{"formula": "diamond cubic Si", "sg": "Fd-3m", "case": "(001) surface, 9.6 Å film, hydrogen-capped", "xc": "optB86b-vdW", "electron affinity [eV]": 3.90}
{"formula": "Bi2Te3", "case": "neutral Te vacancy (3-fold site) in a sheet, 35-atom cell", "xc": "DFT-PBEsol", "E_vac − E_VBM [eV]": 4.92}
{"formula": "gallium monoselenide", "case": "2D slab", "xc": "DFT-PBE", "electron affinity [eV]": 4.01}
{"formula": "InGaAlSb3", "sg": "Imm2", "xc": "DFT-PBEsol", "atomic volume [Å³/atom]": 30.8}
{"formula": "pyrite-type platinum diantimonide", "sg": "Pa-3", "case": "neutral vacancy on the Sb sublattice, 24-atom simulation cell, Sb-rich chemical potentials", "xc": "rev-vdW-DF2", "remark": "doubtful: it includes the strain energy of another functional's geometry", "energy of formation [eV]": 2.46}
{"formula": "Al6N4AsP", "sg": "Cm", "xc": "MACE-MPA-0 (machine-learned potential)", "speed of sound (longitudinal, polycrystalline) [km/s]": 8.419, "shear sound speed (polycrystalline) [km/s]": 4.542, "ΘD (elastic) [K]": 635.0}
{"formula": "In3GaN4(010) surface", "sg": "Cm", "case": "3.4 Å slab", "xc": "DFT-PBEsol", "electron affinity [eV]": 4.23}
{"formula": "TaNbC2(11-20) surface", "sg": "P-6m2", "case": "7.4 Å slab", "xc": "DFT-PBEsol", "vacuum work function [eV]": 4.14}